Simulation summary

| formula | system | theory | remark | segregation energy from a substitutional site in bulk Mo (negative if bound) (most stable site) [eV] |
|---|---|---|---|---|
| Y solute atom at the [1-10]-axis Σ3 symmetric tilt CSL boundary on the (112) plane of bcc Mo | 0.73 nm² per solute atom | GGA-PBEsol | the same calculation in r2SCAN missed its lab check | -0.15 |